MgHfGa₂ (P4/mmm) by DFT (r2SCAN) -> bulk modulus 95 GPa
CaSn₂I₆ (R-3m) by r²SCAN+rVV10 -> mean electron effective mass 0.41 m_e
Tl3HgSe2 (C2/m) by r²SCAN+rVV10 -> plasma frequency 2.93 eV, rms Fermi velocity 5.86 ×10⁵ m/s, resistivity times mean free path 35.7 ×10⁻¹⁶ Ω m², lowest plasma frequency 2.53 eV, highest plasma frequency 3.34 eV, resistivity times mean free path along best axis 27.3 ×10⁻¹⁶ Ω m²
CrSiTe₃ (R-3) by r²SCAN+rVV10 -> mean spins with what they induce (Cr) 3 μB
HfGeSi (Cmcm) by DFT (r2SCAN) -> unscreened plasma energy of free electrons 4.03 eV, least unscreened plasma energy over polarisations 2.50 eV, lowest plasmon 18.83 eV, sunlight absorbed by an opaque piece 46 %, daylight through a 10 nm film 20 %, width of hyperbolic range 0.00 eV
Y₃ScPd₁₂ (P4/mmm) by DFT (r2SCAN) -> interband ε2 (3 eV) 20, interband ε2 (5 eV) 9.3
ScAg₆Zn₈ (R-3) by DFT (r2SCAN) -> resistivity times mean free path along worst axis 18.6 ×10⁻¹⁶ Ω m²
ZrBeHg (Cmcm) by DFT (r2SCAN) -> resistivity times mean free path along worst axis 50.1 ×10⁻¹⁶ Ω m²
CuZnBr₃ (C2/m) by r²SCAN+rVV10 -> volume 26 Å³/atom
Rb₃Ce₂PuTe₆ (C2/m) by r²SCAN+rVV10 -> mean electron effective mass 26.00 m_e
Na₅SbO₅ (C2/c) by hybrid DFT (HSE06) -> computed band gap 3.4 eV
C₁₈H₁₅Cl₃N₂Zn (P-1) by r²SCAN+rVV10 -> hole mass (at 4° from the normal to the bc plane) 2.5 m_e, hole mass (at 21° from the normal to the ac plane) 3.7 m_e, hole mass (at 13° from c) 11 m_e